Relaxed structures from a DFT study of these cases:
- an O vacancy with 2 N in place of 2 O beside it near the interface of amorphous HfO2 on amorphous Al2O3
- an O vacancy near the interface of amorphous HfO2 on amorphous Al2O3

They can include metastable forms and reference structures, such as a clean host or a free molecule. Learned potentials proposed many of the starting structures, and made any amorphous part.

A periodic cell (Al52Hf40N2O155, charge -1, net moment 1 μB), relaxed in HSE06:
249
Lattice="11 0 0 0 11 0 0 0 23.3476" pbc="T T T"
Al 3.315 7.171 0
O 0.764 4.535 0.148
Hf 0.055 6.569 0.21
Hf 4.691 2.327 0.437
Hf 1.171 9.495 0.367
O 9.683 3.086 0.515
O 3.762 5.458 0.504
O 2.393 0.17 0.561
O 7.188 7.304 0.603
Hf 8.17 1.857 0.82
Hf 4.52 10.009 0.946
O 1.76 7.586 1.137
O 10.11 8.267 1.142
Hf 8.108 8.978 1.084
O 4.426 7.827 1.317
O 8.604 0.007 1.498
O 7.462 4.986 1.564
O 0.99 1.95 1.691
O 6.329 9.853 1.75
Hf 5.308 5.817 1.883
O 4.393 1.179 2.002
O 5.048 3.768 1.97
O 10.205 5.699 2.024
Hf 0.08 3.793 2.145
O 0.926 9.752 2.403
O 7.048 1.759 2.624
O 3.465 9.944 2.628
Hf 2.343 0.711 2.766
Hf 2.873 8.012 3.033
O 1.635 4.389 3.065
Hf 10.654 8.195 3.173
O 8.415 8.986 3.165
Hf 8.391 5.239 3.306
O 3.871 6.282 3.313
Hf 7.353 10.87 3.374
O 9.53 3.483 3.509
O 6.595 6.437 3.498
Hf 5.256 2.629 3.672
O 1.208 7.092 3.689
O 3.442 1.826 4.134
O 9.367 6.897 4.236
O 7.08 3.954 4.334
O 1.226 0.802 4.443
O 8.937 0.523 4.473
O 4.482 4.235 4.613
Hf 2.546 5.191 4.632
O 6.312 9.701 4.696
Hf 7.41 7.901 4.753
O 3.154 8.542 4.91
Hf 8.364 2.477 5.026
O 10.727 9.062 4.981
O 6.42 1.526 5.123
Hf 10.734 0.023 5.48
O 1.856 3.514 5.576
Hf 5.657 5.518 5.712
O 5.681 7.546 5.833
O 7.667 6.036 5.865
O 4.119 0.216 6.042
Hf 4.564 9.234 6.023
Hf 2.576 1.602 6.092
O 1.234 6.024 6.091
O 10.231 2.017 6.159
O 9.97 5.06 6.222
Hf 10.395 7.138 6.196
O 8.509 8.556 6.276
O 3.733 5.854 6.465
O 1.346 10.963 6.828
O 8.049 3.115 6.891
O 4.274 2.749 6.984
Hf 0.585 4.084 7.035
Hf 5.592 1.165 7.167
O 0.81 8.141 7.385
O 9.835 10.55 7.411
O 7.662 0.725 7.503
O 6.185 4.935 7.587
Hf 8.338 5.042 7.565
Hf 2.466 6.884 7.731
Hf 7.865 9.74 7.689
O 5.824 10.039 7.651
O 1.564 2.384 7.807
O 3.625 8.634 7.836
Hf 9.355 1.716 8.034
O 9.472 6.874 7.978
O 9.992 3.712 8.437
O 1.417 5.249 8.45
Hf 0.589 9.89 8.388
O 3.824 0.706 8.612
Hf 4.754 3.945 8.656
O 5.931 2.274 8.882
O 10.955 0.797 9.296
O 3.99 5.844 9.253
Hf 4.271 9.86 9.415
O 8.347 9.12 9.469
Hf 2.19 1.601 9.59
O 3.043 3.49 9.734
O 8.343 5.378 9.654
O 2.077 10.29 9.736
O 8.748 2.064 9.944
O 2.085 7.248 9.93
Hf 9.354 7.274 9.996
O 5.755 8.392 9.978
O 10.901 8.703 10.009
Hf 2.002 5.198 10.392
O 5.909 10.859 10.35
Hf 9.537 3.866 10.514
O 0.63 3.67 10.585
O 5.529 3.874 10.691
Hf 5.66 1.779 10.831
Hf 4.524 7.031 10.8
O 10.59 5.981 10.991
Hf 10.143 0.741 11.2
O 3.756 1.402 11.161
O 3.595 8.87 11.17
Hf 7.161 9.472 11.235
Hf 1.505 8.877 11.366
O 1.291 1.384 11.509
O 8.29 7.716 11.72
O 6.118 6.317 11.794
O 8.291 0.124 11.873
Al 6.554 4.535 11.928
O 3.206 5.937 11.997
O 10.978 10.161 12.205
N 9.944 2.473 12.263
Al 0.749 3.009 12.26
O 6.56 2.215 12.609
Al 2.783 1.197 12.66
Al 10.874 6.171 12.742
O 1.154 7.425 12.817
O 0.807 4.71 13
O 6.412 9.262 12.996
Al 7.446 6.694 13.067
O 2.192 10.483 13.182
Al 8.304 1.372 13.338
O 2.231 2.821 13.316
O 9.28 5.98 13.5
O 4.312 0.721 13.603
Al 2.844 6.645 13.618
N 6.913 4.861 13.687
Al 0.393 10.675 13.909
O 3.573 8.259 14.003
Al 5.698 1.653 14.106
O 9.661 0.463 14.249
Al 3.65 10.08 14.227
Al 8.574 4.477 14.285
O 4.501 5.977 14.429
O 7.022 0.569 14.463
O 8.643 2.751 14.519
Al 1.576 4.093 14.604
Al 6.838 9.817 14.604
O 6.87 7.393 14.723
O 0.884 1.232 14.85
Al 10.268 2.124 15.039
Al 5.614 4.748 14.987
O 2.041 5.839 15.03
Al 4.958 7.644 15.006
O 0.027 9.572 15.201
O 5.354 2.949 15.281
O 10.839 3.911 15.287
O 5.213 9.556 15.349
O 8.276 9.319 15.55
O 3.103 10.87 15.73
O 2.42 3.221 15.945
O 8.508 5.216 15.934
Al 2.224 1.383 15.998
Al 8.228 7.546 15.959
Al 9.49 10.596 16.078
O 9.97 7.153 16.236
Al 10.286 5.254 16.485
Al 0.086 8.495 16.546
O 9.911 1.367 16.585
O 4.356 7.395 16.666
O 5.911 4.946 16.846
Al 2.33 6.304 16.765
Al 4.389 10.397 16.955
Al 5.571 2.513 17.064
O 5.291 0.853 17.227
O 1.663 7.947 17.158
O 0.789 5.553 17.33
O 7.304 2.916 17.399
Al 7.646 4.704 17.38
O 8.023 0.081 17.549
O 7.362 7.304 17.505
O 10.35 9.805 17.546
Al 8.578 1.715 17.615
O 2.499 1.594 17.711
Al 2.585 3.425 17.736
Al 5.616 7.732 17.825
O 3.224 5.223 17.857
O 9.709 4.448 18.028
O 5.548 9.452 18.042
O 2.997 10.126 18.165
O 4.444 3.231 18.357
Al 4.925 5.05 18.391
Al 2.15 8.721 18.666
Al 6.938 10.341 18.668
O 1.251 3.583 18.948
Al 0.238 5.056 19.014
O 7.678 5.211 19.083
Al 2.708 0.558 19.209
O 9.149 2.138 19.197
O 5.328 6.642 19.153
Al 10.694 10.458 19.157
Al 8.021 7.072 19.277
O 0.887 0.684 19.537
O 9.722 7.01 19.539
O 7.662 8.953 19.521
Al 8.883 3.924 19.629
O 0.686 9.06 19.614
O 1.139 6.317 19.933
O 3.065 7.982 19.947
O 6.727 0.499 20.095
Al 1.049 2.344 20.195
O 5.393 4.489 20.229
O 2.804 2.032 20.255
Al 4.021 3.266 20.335
Al 0.04 7.635 20.429
O 9.483 10.852 20.371
O 3.795 10.688 20.522
Al 8.282 1.353 20.554
O 10.349 4.279 20.576
Al 2.709 6.354 20.759
O 7.9 3.137 20.926
Al 5.735 6.139 20.956
O 7.252 7.057 20.988
O 3.017 4.572 21.096
Al 3.985 8.947 21.143
Al 5.29 0.368 21.237
Al 7.252 8.791 21.218
O 5.096 2.308 21.4
Al 6.406 3.544 21.648
O 5.665 9.434 21.567
O 4.328 7.004 21.7
O 0.509 2.425 21.91
Al 9.567 10.672 22.108
O 0.109 8.126 22.154
O 8.489 1.043 22.32
Al 10.392 3.88 22.359
O 6.397 5.154 22.393
O 1.946 6.359 22.4
O 8.418 9.358 22.426
O 9.444 5.552 22.731
O 3.119 8.993 22.782
Al 2.515 4.584 22.866
O 0.077 10.973 22.915
O 5.13 0.449 23.015
O 2.825 2.823 23.222
Al 1.345 1.565 23.299
O 6.624 2.756 23.307
Al 7.776 5.763 23.326

A periodic cell (Al52Hf40N2O155, charge -2), relaxed in HSE06:
249
Lattice="11 0 0 0 11 0 0 0 23.3476" pbc="T T T"
O 0.774 4.542 0.142
Hf 0.069 6.584 0.212
Hf 1.19 9.519 0.345
Hf 4.702 2.32 0.437
O 2.397 0.193 0.528
O 9.682 3.096 0.5
O 3.79 5.46 0.497
O 7.218 7.301 0.594
Hf 8.171 1.865 0.776
Hf 4.532 10.018 0.947
Hf 8.111 8.99 1.02
O 1.773 7.62 1.133
O 10.107 8.278 1.124
O 4.446 7.82 1.327
O 8.619 0.025 1.474
O 7.455 4.975 1.549
O 1.007 1.97 1.686
O 6.348 9.855 1.734
Hf 5.319 5.821 1.903
O 4.383 1.155 1.987
O 5.044 3.768 1.993
O 10.187 5.675 2.001
Hf 0.088 3.806 2.157
O 0.881 9.848 2.361
O 7.026 1.751 2.589
O 3.426 9.941 2.596
Hf 2.349 0.732 2.762
Hf 2.872 8.008 3.041
O 1.621 4.437 3.103
O 8.438 9.019 3.136
Hf 10.629 8.334 3.168
Hf 8.417 5.26 3.276
O 3.864 6.277 3.326
Hf 7.406 10.889 3.35
O 9.557 3.498 3.523
O 6.633 6.471 3.461
Hf 5.3 2.65 3.702
O 1.162 7.199 3.686
O 3.48 1.849 4.137
O 9.373 6.938 4.219
O 7.12 3.972 4.318
O 8.954 0.59 4.493
O 1.252 0.862 4.457
O 4.524 4.253 4.676
Hf 2.583 5.182 4.678
Hf 7.418 7.915 4.745
O 6.341 9.736 4.673
O 3.188 8.607 4.893
O 10.72 9.165 4.979
Hf 8.38 2.534 5.092
O 6.458 1.587 5.184
Hf 10.747 0.114 5.514
O 1.885 3.526 5.604
Hf 5.654 5.543 5.825
O 5.684 7.577 5.813
O 7.656 6.066 5.901
Hf 4.6 9.29 6.015
O 4.176 0.283 6.077
Hf 2.618 1.635 6.114
O 1.246 6.057 6.088
Hf 10.418 7.168 6.149
O 9.981 5.09 6.19
O 10.237 2.08 6.253
O 8.527 8.587 6.255
O 3.735 5.918 6.498
O 1.392 0.022 6.837
O 8.025 3.176 6.946
O 4.33 2.821 7.112
Hf 0.58 4.101 7.059
Hf 5.623 1.234 7.271
O 0.821 8.207 7.357
O 9.873 10.594 7.398
Hf 8.383 5.085 7.597
O 5.875 10.064 7.642
O 7.702 0.816 7.666
O 6.198 4.996 7.695
Hf 2.433 6.944 7.747
Hf 7.917 9.819 7.657
O 1.61 2.409 7.841
O 3.659 8.659 7.819
O 9.532 6.898 7.949
Hf 9.386 1.857 8.191
O 10.006 3.809 8.438
O 1.492 5.234 8.436
Hf 0.6 9.96 8.39
O 3.905 0.703 8.639
Hf 4.823 3.995 8.841
O 5.981 2.322 9.016
O 10.942 0.84 9.335
O 4.07 5.881 9.409
O 8.369 9.182 9.418
Hf 4.327 9.82 9.417
Hf 2.277 1.606 9.593
O 8.37 5.455 9.679
O 2.122 10.329 9.731
O 3.042 3.527 9.813
O 1.964 7.254 9.865
Hf 9.416 7.38 9.939
O 5.806 8.359 10.016
O 10.919 8.803 9.997
O 8.87 2.272 10.173
Hf 1.99 5.256 10.413
O 5.926 10.872 10.351
O 0.491 3.834 10.725
Hf 9.403 4.162 10.848
O 5.636 3.864 10.923
Hf 5.704 1.781 10.953
Hf 4.665 7.002 10.973
O 10.487 6.158 11.149
O 3.619 8.813 11.123
O 3.787 1.436 11.192
Hf 7.194 9.511 11.218
Hf 10.204 0.835 11.308
Hf 1.548 8.921 11.355
O 1.341 1.485 11.475
O 8.267 7.768 11.567
O 8.36 0.114 11.915
O 3.178 5.936 11.992
O 6.114 6.264 12.126
O 0.013 10.197 12.201
Al 0.754 3.077 12.323
Al 6.357 4.445 12.484
N 8.253 4.747 12.58
Al 2.782 1.219 12.677
O 6.637 2.058 12.733
N 10.121 2.293 12.732
O 1.243 7.485 12.789
Al 10.825 6.412 12.904
Al 7.753 6.671 12.909
O 6.417 9.281 12.95
O 0.657 4.824 13.085
O 2.26 10.444 13.102
O 2.207 2.894 13.357
Al 8.245 1.155 13.473
O 4.32 0.698 13.584
Al 2.792 6.635 13.614
O 9.354 6.807 13.842
O 3.657 8.192 13.91
Al 0.438 10.506 13.945
Al 5.702 1.551 14.21
Al 3.692 10.025 14.194
Al 8.861 4.171 14.252
O 9.622 0.195 14.412
O 4.379 5.834 14.449
O 6.973 0.388 14.579
Al 1.469 4.147 14.625
O 6.837 7.249 14.582
Al 6.83 9.617 14.615
O 8.481 2.525 14.678
O 0.916 1.081 14.816
Al 10.264 1.938 14.882
Al 4.973 7.474 14.933
Al 5.379 4.47 14.964
O 1.961 5.866 15.039
O 0.414 9.184 15.008
O 10.629 3.923 15.167
O 5.201 9.447 15.346
O 5.201 2.659 15.514
Al 8.377 7.303 15.636
O 8.273 9.159 15.57
O 3.202 10.881 15.718
O 8.459 5.166 15.769
Al 2.214 1.34 15.985
O 2.228 3.198 15.957
Al 9.254 10.608 16.189
O 10.007 7.058 16.392
Al 10.267 5.239 16.5
Al 0.125 8.426 16.486
O 9.976 1.399 16.564
O 4.294 7.28 16.596
O 5.795 4.878 16.8
Al 2.369 6.268 16.77
Al 4.385 10.277 16.966
Al 5.586 2.344 17.248
O 1.653 7.854 17.227
Al 7.534 4.835 17.289
O 0.829 5.406 17.301
O 7.369 7.07 17.348
O 7.284 2.949 17.448
O 10.392 9.82 17.403
O 8.033 0.156 17.481
O 5.417 0.641 17.563
Al 8.643 1.826 17.553
O 2.566 1.569 17.689
Al 2.506 3.404 17.73
Al 5.632 7.574 17.696
O 3.21 5.133 17.87
O 9.682 4.45 18.002
O 5.526 9.276 17.965
O 2.972 10.083 18.149
O 4.443 3.147 18.431
Al 4.906 4.962 18.399
Al 6.774 10.435 18.507
Al 2.125 8.686 18.678
O 1.208 3.519 18.969
Al 0.223 5.011 19.008
O 7.631 5.204 19.048
O 5.288 6.585 19.092
Al 10.675 10.439 19.067
Al 2.722 0.527 19.194
O 9.184 2.138 19.173
Al 8.015 7.088 19.16
O 7.641 9.007 19.34
O 0.889 0.641 19.482
O 9.694 7.009 19.524
Al 8.826 3.927 19.579
O 0.633 9.038 19.568
O 1.117 6.284 19.93
O 3.026 7.976 19.978
O 6.725 0.485 20.071
Al 1.022 2.276 20.194
O 5.355 4.478 20.249
O 2.775 1.985 20.279
Al 3.984 3.235 20.349
O 9.486 10.841 20.31
Al 0.015 7.614 20.409
Al 8.276 1.343 20.496
O 3.807 10.668 20.495
O 10.288 4.283 20.56
Al 2.697 6.34 20.757
O 7.842 3.104 20.852
Al 5.76 6.154 20.895
O 7.233 7.126 20.866
O 2.986 4.556 21.096
Al 4.011 8.929 21.129
Al 7.275 8.862 21.056
Al 5.299 0.355 21.222
O 5.076 2.296 21.41
O 5.688 9.444 21.517
Al 6.384 3.554 21.613
O 4.35 7 21.679
O 0.501 2.428 21.903
Al 9.579 10.674 22.047
O 0.12 8.115 22.135
O 8.51 1.055 22.276
Al 10.393 3.898 22.34
O 6.465 5.18 22.324
O 1.968 6.369 22.41
O 8.41 9.37 22.355
O 9.464 5.57 22.726
O 3.161 9.001 22.781
Al 2.524 4.592 22.869
O 0.081 10.966 22.87
O 5.154 0.443 23.008
O 2.837 2.834 23.228
Al 1.36 1.59 23.289
O 6.62 2.783 23.286
Al 7.796 5.759 23.322
Al 3.349 7.179 23.339
